Calculated properties

We ran r2SCAN on AuHf₂NZr (space group No. 123) and found that its average net Bader charge per Hf atom is 1.50 e, its average net Bader charge per Zr atom is 1.52 e, its average net Bader charge per Au atom is -2.39 e and its average net Bader charge per N atom is -2.12 e.

When Y4Pt3Sn (space group Pmm2) is calculated with r2SCAN, the unscreened intraband plasma energy is 3.58 eV, the minimum unscreened ħω_p over polarizations is 1.84 eV, the lowest volume plasmon energy E_p is 12.93 eV, the plasmonic quality factor −ε_1/ε_2 at 633 nm is 0.11, the solar absorptance at zero transmittance is 45 % and the daylight transmission at 10 nm thickness is 32 %.

When IrPtSn₂ (space group No. 164) is calculated with r2SCAN, the nearest-neighbour bond length d(Ir–Sn) is 2.70 Å and the nearest-neighbour bond length d(Pt–Sn) is 2.75 Å.

When GdNi₄P₂ (space group No. 136) is calculated with r2SCAN, the formation energy per atom is -0.83 eV per atom.

When O₅PuSr₂ (space group No. 15) is calculated with r2SCAN, the average electron effective mass is 9.70 m0.

When ordered Cs₀.₅Li₀.₅CuI₂ (space group No. 23) is calculated with r2SCAN+rVV10 shifted to the HSE06 gap, the refractive index n_a at 589 nm is 1.99, the refractive index for 589 nm light polarised parallel to the b-axis is 1.94 and the refractive index for 589 nm light polarised parallel to the c-axis is 1.95.

We ran r2SCAN on A15 SiW₃ and found that its K_0 is 298 GPa.

When Ca₇Ge₂N₂Sn (space group No. 65) is calculated with r2SCAN, the 450 nm reflectance is 38 %, the 550 nm reflectance is 36 %, the 633 nm reflectance is 40 % and the 650 nm reflectance is 40 %.